Crystal	Symmetry	Case	Theory	Remark	Result
Ca2CuF8	#12	under biaxial strain of +2% in the (010) plane	DFT-PBEsol	-	largest on-site spin moment 0.500 Bohr magnetons; strain energy E_s 4.242 meV atom⁻¹; mean in-plane normal stress in the tension-positive convention 3.119 GPa
Ag2MnGeS4	#82	120° spin-spiral state	rVV10	-	largest on-site spin moment 4.103 Bohr magnetons; energy difference ΔE with respect to the FM-initialised solution -19.02 meV per Mn atom
Tb3Ga5O12	#230	-	DFT-HSE06	-	largest on-site spin moment 5.931 Bohr magnetons
FeSbO4	I41md	-2.4% biaxial strain in the (001) plane	DFT-r2SCAN	doubtful: the result may have an error that comes from the set-up or the analysis	largest on-site spin moment 3.970 Bohr magnetons